First-principles data

Crystal & System & Method & Remark & Result \\
\hline
elementary step Nb(CH$_3$)$_3$Cl$_2$* → Nb(CH$_2$)(CH$_3$)$_2$Cl$_2$* + H* on NbSi$_2$(10$\bar{1}$2) (Si termination) with CH$_3$ pre-adsorbed at 6.5 per nm² & simulation cell of 1.53 nm² in the surface plane & harmonic transition-state theory on r²SCAN+rVV10//rev-vdW-DF2 & the same calculation in rev-vdW-DF2 missed its lab check on clean surfaces' barriers; the barrier may be far too high, as the path may not begin at the reactant's lowest pose; the saddle has no imaginary mode on a rigid slab; the surface itself rearranges; the layer rearranges into a higher form than its reference, and a lower one may exist; may include a further rebuilding of the surface; may be too fast, as any rise to the separated fragments isn't counted & log10 γ (reaction probability per gas-phase collision with the surface, no blocking by the layer, 300 °C) -14.7 \\
bond-breaking step MoF$_5$* → MoF$_4$* + fluorine adatom on molybdenum (110) with a preadsorbed CH$_3$ density of 7.1 nm⁻² & simulation cell of 1.12 nm² in the surface plane & harmonic transition-state theory on RPBE//rev-vdW-DF2 & the layer rearranges into a higher form than its reference, and a lower one may exist; the barrier may be too high, as the path starts above the reactants' lowest state; may be too fast, as any rise to the separated fragments isn't counted & log10 k$_f$(200 °C) in s⁻¹ 6.3; log10 k$_f$(300 °C) in s⁻¹ 7.5; log10 k$_f$(400 °C) in s⁻¹ 8.3 \\